Calculated properties

r²SCAN run on orthorhombic MgGaF5 in C2221, at 600 K finished: lattice thermal conductivity = 3.1 W/(m K), isotopically pure lattice thermal conductivity = 3.1 W/(m K), lattice thermal conductivity in 100 nm grains = 2.6 W/(m K), lattice thermal diffusivity = 0.86 mm²/s, isochoric heat capacity = 3.57 MJ/(m³ K), heat capacity weighted anharmonic linewidth percent of frequency = 4.7